First-principles data

Compound, Symmetry, Case, Functional, Remark, Substitution energy E_sub [eV]
Sb2 Sn2 Te5, "P-3m1, no. 164", "Ge_Sb defect, 1 in 8", MACE-MPA-0 (machine-learned potential), doubtful: it includes the strain energy of another functional's geometry, 0.1
C2 In1 P1 Ta4, "P-6m2, no. 187", "Nb_Ta defect (site 1 of 2), 1 in 16", OFR2, doubtful: it includes the strain energy of another functional's geometry, -0.2
Ti5Cu, Cmmm, "Li substituting for Cu, 1 in 6", r2SCAN+rVV10, -, 1.3
NbRh2Pt, P4/mmm, "Ta substituting for Nb, 1 in 8", HSE06, -, -0.4
Fe3 Mg2 Sn1, "R-3m, no. 166", "Pb_Mg defect, 1 in 8", PBEsol, -, 0.7
Se3 Sn2 Te1, "Pm, no. 6", "Al_Sn defect (next to 5 Se and 1 Te), 1 in 8", HSE06+D3(BJ), doubtful: it includes the strain energy of another functional's geometry, -0.6
alpha-yttrium dicarbide, -, "Ge_C defect, 1 in 16", r2SCAN+SOC, -, 2.3
B2 Fe5 Si1, "I4/mcm, no. 140", "Be_Si defect, 1 in 4", r2SCAN, -, 0.3
Cd4 Hg3 Te7, "C2, no. 5", "Al_Cd defect (site 3 of 4), 1 in 8", SevenNet-0 (machine-learned potential), -, 0.1
B2 PdAl, Pm-3m, "Co substituting for Al, 1 in 16", PBEsol, doubtful, 1.8
Al1 Nb2 Ru4 Ti1, "R-3m, no. 166", "Pb_Al defect, 1 in 4", rVV10, doubtful: it includes the strain energy of another functional's geometry, 3.3
nickel(II) telluride (NiTe), "R3m, no. 160", "Se_Te defect, 1 in 15", r2SCAN+SOC, doubtful: it includes the strain energy of another functional's geometry, -0.1
S3 Sr2 Zn1, "Pnma, no. 62", "P_S defect (site 2 of 3), 1 in 24", PBEsol, -, 3.1
Cs2AgNbS4, P-1, "Cd substituting for Ag, 1 in 4", HSE06, -, 0.7
B2 Cr1 Ta2, "P4/mbm, no. 127", "Ti_Cr defect, 1 in 6", rMS-RPBEl, doubtful: it includes the strain energy of another functional's geometry, 0.2
scheelite-type zirconium silicate, -, "C_O defect, 1 in 16", r2SCAN, -, 8.6
Sr2SbBr, R-3m, "Se substituting for Sb, 1 in 7", OFR2, doubtful: it includes the strain energy of another functional's geometry, -1.4
potassium cadmium trichloride (KCdCl3), "Imma, no. 74", "Ga_Cd defect, 1 in 6", r2SCAN, doubtful: it includes the strain energy of another functional's geometry, 1.3
PbCdI4, C2/m, "In substituting for Cd, 1 in 6", r2SCAN+rVV10, -, 0.7
cobalt (Co), "Fm-3m, no. 225", "In_Co defect, 1 in 27", HSE06, doubtful: it includes the strain energy of another functional's geometry, 0.8
Ga4 Mg7, "P-6m2, no. 187", "Pb_Ga defect (11-fold site), 1 in 12", TM, doubtful: it includes the strain energy of another functional's geometry, 0.5
Al2 C5 Hf2 Si2, "R3m, no. 160", "Cd_Al defect (3-fold site), 1 in 8", PBEsol, -, 3.9
beta-Al2TiO5, Cmcm, "B substituting for Al, 1 in 12", MACE-MPA-0 (machine-learned potential), -, 3.0
O4 Sn2 Ti1, "P4_2/mbc, no. 135", "Ir_Sn defect, 1 in 8", HSE06, doubtful: it includes the strain energy of another functional's geometry, 4.2